Simulation summary

crystal & system & theory & remark & min. Al-N bond distance [Å] & Al-N bond length (max) [Å] & surface–adsorbate Al–Cl bond length [Å] \\
\hline
AlN(0001) with 3/4 ML of F (1 ML = one per top-layer Al atom) & surface Al atom (bonded to 3 N, and to Cl of the adsorbate; 1.7 Å below the adsorbate-free surface's top heavy atom; one of 2 alike) beside intact adsorbed AlCl3, adsorbed at an areal density of 1.00/nm² & r²SCAN+rVV10 & the slab has an unscreened polarization field; partly dissociated, with a bond stretched by over 18%; at best metastable, as a reacted form is lower; a bond of the surface opens & 1.89 & 1.90 & 2.21 \\